{"formula": "a-InGaZnO4 model prepared by cooling at 3 K/ps", "case": "Zn atom (bonded to 4 O at 1.91 to 1.98 Å), quenched, defect-free, sample ID 3", "xc": "r2SCAN", "remark": "such values missed their lab check; a learned potential made the glass", "QCC C_Q for Zn-67 [MHz]": -17.2, "ηQ": 0.82}
{"formula": "HfF4 in amorphous form", "case": "reaction HfI2* + 2 F* → Hf vacancy + HfF2I2(g) at a top Hf atom (originally bonded to 6 F), periodic surface cell, 1.39 nm² in area", "xc": "HSE06-D3(BJ)//r2SCAN+rVV10", "remark": "not checked against measurements; one site of one small amorphous model", "desorption energy of the volatile etch product [eV]": 2.78}
{"formula": "amorphous indium-gallium oxide (2:1 In:Ga)", "case": "O atom (bonded to 2 In and 1 Ga; 3.77 Å from the defect) at an O vacancy holding one H (charge +1; as H on metal; the missing O was bonded to 2 In and 1 Ga; nearest metals Ga at 1.9 Å, In at 2.0 Å, In at 2.1 Å, Ga at 3.4 Å and In at 3.6 Å)", "xc": "LAK on r2SCAN geometries", "remark": "such values missed their lab check; a learned potential made the glass", "nuclear quadrupole coupling constant C_Q of ¹⁷O [MHz]": 5.34}
{"formula": "gaseous SiH3Me", "case": "name: methylsilane", "xc": "PBE0-D3(BJ)//ωB97X-D3(BJ)", "remark": "not checked against measurements", "first vertical ionization energy [eV]": 11.53, "adiabatic ionization energy [eV]": 10.33}
{"formula": "AlN (wurtzite), Y content 16.7% of all cation sites, Y in alternate (0001) layers only", "case": "Al40Y8N48 periodic cell, no epitaxial constraint, relaxed lattice", "xc": "r2SCAN", "remark": "the same calculation in r2SCAN+rVV10 missed its lab check", "kt2 (electromechanical coupling) [%]": 7.9}
{"formula": "OH-terminated amorphous HfO2 (6.7 OH nm⁻²)", "case": "reaction [C2F3O2]* + HfCp(NMe2)3 → NMe2* + [C2F3O2]Hf(C5H5)(NMe2)2* (HfCp(NMe2)3 = (cyclopentadienyl)tris(dimethylamido)hafnium) at a full inhibitor layer of CF3COOH (bound by CF3COOH + OH* → C2O2F3* + H2O; 4.2 per nm²), less one molecule per cell,, 1.19 nm² of surface per supercell", "xc": "r2SCAN+rVV10", "remark": "not checked against measurements; one patch of a glass that a learned potential made", "final-state energy with products adsorbed, relative to reactants at infinite separation [eV]": -0.45}
{"formula": "2-atom Sn cluster on the Co(0001) surface", "case": "most stable cluster geometry obtained, surface reaction not included", "xc": "r2SCAN+rVV10", "remark": "this method missed its lab check", "per-atom dissociation energy of the supported cluster into isolated adatoms [eV]": 0.03, "reaction energy for cluster(N) → cluster(N−1) + isolated adatom, all adsorbed [eV]": 0.06, "cohesive energy per atom of the adsorbed cluster, including its bonding to the surface, vs. free atoms (positive = bound) [eV]": 4.26}
{"formula": "niobium sulfide (NbS)", "sg": "P-6m2", "xc": "TASK", "remark": "not checked against measurements", "ρ₀λ product along a (constant mean free path approximation) [×10⁻¹⁶ Ω m²]": 9.74, "ρλ along the c axis at constant λ [×10⁻¹⁶ Ω m²]": 6.37, "product of bulk resistivity and electron mean free path, averaged over current directions, with constant mean free path [×10⁻¹⁶ Ω m²]": 8.28}
{"formula": "aqueous cleavage of the As-O bond of As(OH)2-OAs(OH)2 (a cluster model of the native oxide of a III-V compound of As) by F⁻", "case": "explicit solvation by 3 further H2O, 1 mol dm⁻³ etchant, by an associative mechanism", "xc": "ωB97M-V/SMD//B3LYP-D4", "remark": "this method missed its lab check", "contribution of the gas-phase electronic energy to Δ‡G at T = 25 °C [kJ mol⁻¹]": -85.6, "continuum solvation term of the activation Gibbs energy ΔG‡ at 25 °C [kJ mol⁻¹]": 83.8, "zero-point energy contribution to the Gibbs free energy of activation at 25 °C [kJ mol⁻¹]": 7.5, "thermal enthalpy term ΔH‡_therm of the Gibbs energy of activation at 25 °C [kJ mol⁻¹]": -1.6, "activation entropy term −TΔS‡ at 25 °C [kJ mol⁻¹]": 59.2}
{"formula": "gas-phase electron-impact dissociative ionization e + COF2 → CF2⁺ + O + 2e", "xc": "PBE0-D3(BJ)//ωB97X-D3(BJ)", "remark": "not checked against measurements", "thermodynamic threshold energy at 0 K [eV]": 18.03}
{"formula": "gaseous IrMeF3", "case": "name: trifluoro(methyl)iridium", "xc": "ωB97M-V//ωB97X-D3(BJ)", "remark": "a ground state's spin is unsure", "electronic energy of the doublet relative to the quartet [eV]": 0.02}
{"formula": "the reaction Al(N(CH3)2)(Cp)* → Al(N(CH3)2)* + (Cp)* on Al/Rh-terminated RhAl(110)", "xc": "optB88-vdW//rev-vdW-DF2", "remark": "the same calculation in rev-vdW-DF2 missed its lab check; no saddle, and the path may rise further", "energy of the highest point on the proposed path relative to the adsorbed reactant [eV]": 0.23}
{"formula": "beta-Ga2O3", "sg": "C2/m", "case": "Zn migration by the interstitial mechanism, path: the lowest for long-range travel along one line, charge +2", "xc": "r2SCAN", "remark": "a rival form or path lies close; an unconfirmed saddle; not checked against measurements", "energy barrier to migration with the cell volume changed hydrostatically by -1.5% [eV]": 0.516, "energy barrier to migration with the cell volume changed hydrostatically by +1.5% [eV]": 0.623, "Em at -2% biaxial (001) in-plane strain [eV]": 0.841, "Em at +2% biaxial (001) in-plane strain [eV]": 0.460, "Em under [100] uniaxial stress at -1% strain [eV]": 0.600, "Em under [100] uniaxial stress at +1% strain [eV]": 0.541}
{"formula": "gas-phase reaction PH2(OMe) → PH3 + HCHO", "xc": "transition-state theory on ωB97M(2)//PBE0-D3(BJ)", "remark": "not checked against measurements", "log10 k_uni (s⁻¹) in the high-pressure limit at 200 °C": -22.5, "log10 k_uni (s⁻¹) in the high-pressure limit at 300 °C": -16.3, "log10 k_uni (s⁻¹) in the high-pressure limit at 400 °C": -11.9}
{"formula": "electron-impact dissociative attachment of ReO2Br gas forming ReO2 and Br⁻", "xc": "r2SCAN-D4//ωB97X-D3(BJ)", "remark": "not checked against measurements", "thermodynamic threshold energy at 0 K [eV]": 0.88}
{"formula": "OH-terminated amorphous Al2O3 (7.2 OH nm⁻²)", "case": "inhibitor layer of butylphosphonic acid (bound by BuPO3H2 + OH* → PC4H10O3* + H2O), 1.11 nm² of surface per supercell", "xc": "HSE06-D3(BJ)//r2SCAN+rVV10", "remark": "r2SCAN+rVV10 missed its lab check on layers' densities and losses; one patch of a glass that a learned potential made; the slab has a lower form", "maximum coverage before sites run out or added molecules gain over 1.2 eV less than the first [molecules per nm²]": 5.4}